Calculated properties

Formula; Symmetry; Case; Functional; Remark; Result
3C-carborundum; -; interstitial iron (Fe_i), q = +2; hybrid DFT (HSE06); -; on-site force constant of Fe (in any direction) 34.4 eV/Å²
alpha-quartz SiO2; P3221; Ga on Si's site next to interstitial H, charge +1, spin 1/2, about C1 symmetry, nucleus: O with 1 Si at 1.70 Å and 1 Ga at 1.91 Å, with the most spin; r²SCAN on HSE06 geometries; "HSE06, which gave the structure, may spread the hole too far; in a test radical the isotropic part was over 25% off the all-electron value"; "isotropic ¹⁷O hyperfine coupling a -71.8 MHz; axial ¹⁷O hyperfine coupling b (A∥ = a + 2b) -92.4 MHz"
the reaction SiI3N(C(CH3)(NCH(CH3)2))(CH(CH3)2)* → iPr-amd* + SiI3* on Co/Si-terminated CoSi(100); -; iPr-amd: N,N'-diisopropylacetamidinate; RPBE//rev-vdW-DF2; only an estimate, as no saddle converged; energy of the transition state relative to the gas-phase reactant 1.48 eV
indium gallium zinc oxide; P2/m; interstitial nitrogen (N_i), Ga and Zn ordered in rows, charge +2, spin 1/2, about Cs symmetry, nucleus: O with 1 N at 1.36 Å and 1 Ga at 1.95 Å, 1.36 Å from the atom with the most spin; PBEsol on HSE06 geometries; -; "isotropic ¹⁷O hyperfine coupling a -6.89 MHz; axial ¹⁷O hyperfine coupling b (A∥ = a + 2b) -22.2 MHz; quadrupole coupling eQVzz/h of ¹⁷O -10.4 MHz; net spin on the atom (in its Voronoi cell) 0.125 electrons"
wurtzite GaN with Li on 2.08% of the cation sites and Zr on 4.17% of the cation sites; -; stress-free, one quasi-random Ga45Zr2LiN48 cell, single domain; DFT (r2SCAN); not checked against measurements; "elastic constant C11 337 GPa; elastic constant C12 130 GPa; elastic constant C13 99 GPa; elastic constant C33 357 GPa; elastic constant C44 91 GPa"
clean Mo(110); -; "surface Mo atom (bonded to 10 Mo, and to Cl of the adsorbate; 0.1 Å above the adsorbate-free surface's top heavy atom) beside intact adsorbed SiMe3Cl, at a coverage of 0.89/nm²"; RPBE ΔSCF on r²SCAN+rVV10 geometries; "its lab check passed, but had no case like this; at best metastable, as a reacted form is lower"; "core-level Mo 3d5/2 binding energy (from the Fermi level, calibrated to one measured line) 227.75 eV; core-level Mo 3d5/2 binding-energy shift (relative to the substrate's own line) -0.15 eV"
V_Se in free-standing monolayer GeSe (puckered); -; -; rev-vdW-DF2; "an unsure charge correction; its spin or shape changed in this method; such values missed their lab check"; "transition level above valence band (+2/+1) -0.45 eV; transition level below conduction band (+2/+1) 1.64 eV; transition level relative to the vacuum level (+2/+1) -5.16 eV"
the first transition state in the aqueous cleavage of the Si-O bond of Si(CH3)(OH)2-OSiH3 (a cluster model of a low-k organosilicate) by HF with H3O⁺; -; "3 further explicit waters, etchant at 1 mol/L, its parts already together, associative path; at this point: Si-F forms and 3 H transfers"; B3LYP-D4/C-PCM; -; "Si-O distance (bond to the leaving group) 1.618 Å; magnitude of the imaginary frequency 255 cm-1; Si-F distance (forming bond) 2.272 Å; angle between the forming bond and the bond to the leaving group 83 degrees"
hafnium(IV) oxide; Pca21; interstitial zirconium (Zr_i), in the energetically most favorable arrangement on its migration route; DFT-PBEsol; "depends on the cell's size; a rival form or path lies close; not checked against measurements"; "lowest principal value of the elastic dipole (positive if it expands the crystal) (charge +4, Fermi level at the valence band top) 26.5 eV; middle principal value of the elastic dipole (positive if it expands the crystal) (charge +4, Fermi level at the valence band top) 31.4 eV; highest principal value of the elastic dipole (positive if it expands the crystal) (charge +4, Fermi level at the valence band top) 41.8 eV"
H3O⁺-promoted hydrolysis of the B-F bond of [B(OH)F2-F]⁻ in water; -; dissociative route in 1 M etchant with 3 extra explicit solvent waters; DLPNO-CCSD(T)/CBS//B3LYP-D4 plus ωB97M-V/SMD solvation; this method missed its lab check; "Gibbs energy of the reactant complex relative to the separated reactants (25 °C) 8.6 kJ/mol; Gibbs energy of the first transition state relative to the separated reactants (B-F breaks and H transfer, 25 °C) 72.6 kJ/mol; Gibbs energy of the intermediate relative to the separated reactants (with the bond broken and nothing in its place, 25 °C) 67.1 kJ/mol; Gibbs energy of the product complex relative to the separated reactants (25 °C) 32.3 kJ/mol"
In-Ga-Zn oxide (amorphous, 2:3:1 metal atomic ratio); -; "O vacancy holding one H (charge 0; as H on metal; the missing O was bonded to 1 In and 2 Ga; nearest metals Ga at 1.8 Å, Ga at 1.9 Å, In at 2.2 Å, Ga at 3.5 Å and Ga at 3.8 Å)"; DFT (r2SCAN); "not checked against measurements; a learned potential made the glass; this form is never the stable one in HSE06"; "standard deviation of the whole ESR pattern from In, Ga and H hyperfine splittings 66.3 mT; standard deviation of the whole ESR pattern from In, Ga and H hyperfine splittings (without the nucleus that adds most) 28.8 mT; participation ratio of the spin (as a share of a cell of about 170 atoms) 0.047"
chlorine-passivated Si0.5Ge0.5(100)-(2×1) surface with a single Cl on every dimer atom; -; SiH2Cl2 adsorbed, 1.22 nm² supercell; transition-state theory on optB88-vdW//r²SCAN+rVV10; "not checked against measurements; one random arrangement of the alloy"; log10 of the rate constant of molecular desorption in s⁻¹ (150 °C) 12.9
bare TiN(100) surface; -; "reaction Ru(PhEt)(Et-chd) → Ru(PhEt)* + Et-chd* (Ru(PhEt)(Et-chd) = (1-ethyl-1,4-cyclohexadiene)(ethylbenzene)ruthenium) at a full inhibitor layer of acetic acid (bound by AcOH → C2H3O2* + ½ H2; 5.6 per nm²), 1.78 nm² supercell"; optB88-vdW//r²SCAN+rVV10; "not checked against measurements; a structure isn't fully relaxed; from a constrained structure, not a true saddle"; "transition-state energy (relative to the separated reactants) 4.05 eV; shift of the transition-state energy by the inhibitor (inhibited less uninhibited surface, each at its best site) 4.07 eV"
a shorted capacitor of tetragonal (P4mm) KNbO3 (001) between MoO2-ended SrMoO3(001) electrodes; -; 17 cation planes thick, ending in KO, cubic perovskite SrMoO3 strained to fit the film, abrupt single-domain model, at the interface that the polarization points toward; r²SCAN+rVV10; not checked against measurements; "distance from the film's outermost cations to the electrode's first plane 2.01 Å; buckling of the electrode's first plane 0.07 Å; Bader charge of the nearer half of the electrode 0.71 e/nm²; mean Bader charge of the film's outermost O -1.15 e; greatest height of the film's O beyond its outermost cations -0.02 Å"
clean Cu(111); -; "(cyclopentadienyl)tris(dimethylamido)hafnium adsorbed on a full inhibitor layer of diethyl sulfide (bound by Et2S → C4H9S* + ½ H2; 2.7 per nm²), less one molecule per cell,, supercell area 1.48 nm², p_gas = 10 Pa"; transition-state theory on rev-vdW-DF2//r²SCAN+rVV10; "not checked against measurements; with estimated vibrations"; log10 of the equilibrium fractional coverage by the intact molecule, ignoring reactions (250 °C) -8.4
clean Ru(0001); -; ordered monolayer of the thiol C2H6S (R-SH → RS* + ½ H2, R = ethyl), molecular coverage 5.29 nm⁻², 1 per periodic cell; optB88-vdW on rev-vdW-DF2 geometries; not checked against measurements; reaction energy per molecule (from the uncoated surface and the gas, negative if favourable) -2.18 eV
(2×1) Si(001) with H termination everywhere else; -; "band of the wag of BH2 bonded to Ge and Si (mixed with the bend of SiH bonded to B and two Si; the higher in wavenumber of 2 such; one mode per cell) at the reacting site after the step BH3(g) → BH2* + H* (at the two atoms of one dimer (bare Si and bare Ge)), cell area 2.4 nm²"; r²SCAN+rVV10; the product may have lower forms; "harmonic wavenumber 764 cm-1; harmonic wavenumber with D in place of H 636 cm-1"
gaseous FeI2(CO)4; -; name: tetracarbonyldiiodoiron; binary-encounter-Bethe (BEB) theory on Hartree-Fock orbitals with an ωB97M-V threshold; "not checked against measurements; Hartree-Fock's electronic state may differ from DFT's"; "electron-impact ionization rate coefficient (Maxwellian electrons, kT = 2 eV) 1.3e-15 m³/s; electron-impact ionization rate coefficient (Maxwellian electrons, kT = 3 eV) 7.9e-15 m³/s; electron-impact ionization rate coefficient (Maxwellian electrons, kT = 5 eV) 4e-14 m³/s; electron-impact ionization rate coefficient (Maxwellian electrons, kT = 10 eV) 1.7e-13 m³/s"
cubic diamond (carbon); -; interstitial silicon (Si_i), neutral charge state, spin magnetic moment 2 μ_B; DFT (r2SCAN); -; "distance from Si to C (the nearest C) 1.68 Å; stretching force constant between Si and C (the nearest C) 29.2 eV/Å²; distance from Si to C (the 2nd to 3rd nearest C) 1.72 Å; stretching force constant between Si and C (the 2nd to 3rd nearest C) 28.8 eV/Å²; distance from Si to C (the 4th nearest C) 1.73 Å; stretching force constant between Si and C (the 4th nearest C) 26.6 eV/Å²"
gas-phase reaction Si2H6 → 2 SiH3; -; -; r²SCAN+rVV10//PBE0-D3(BJ); not checked against measurements; reaction enthalpy at 298 K 296.8 kJ/mol
gaseous InF2Br; -; -; RPBE//r²SCAN+rVV10; only r2SCAN+rVV10 has a lab check's verdict; dimerisation energy (per dimer, negative if bound) -1.42 eV
β-trisilicon tetranitride; P63/m; silicon antisite on the nitrogen site (Si_N), net charge -1, C1 with pseudo-Cs symmetry; RPBE at r²SCAN's lattice; -; mean distance from Si to 3 Si neighbours (for the defect's Si) 2.172 Å
zirconium(III) nitride; Fm-3m; vacancy-mediated zinc diffusion, substituting for N, as a complex with a vacant N site; PBEsol on r²SCAN geometries; not checked against measurements; solute-vacancy binding energy (positive if they attract) 0.15 eV
bare TiSi2(001) in the C54 phase; -; "reaction [C6H6N]* + Hf(NMe2)4 → NMe2* + [C6H6N]Hf(NMe2)3 (Hf(NMe2)4 = tetrakis(dimethylamido)hafnium) at a full inhibitor layer of aniline (bound by aniline → C6H6N* + H*; 4.5 per nm²), 1.57 nm² supercell"; optB88-vdW//r²SCAN+rVV10; "not checked against measurements; a surface atom is drawn up, over an unknown barrier; an inhibitor lifts off the surface, over an unknown barrier; from a constrained structure, not a true saddle; the slab has a lower form"; "transition-state energy (relative to the separated reactants) 3.74 eV; activation barrier (from the adsorbed state) 4.57 eV"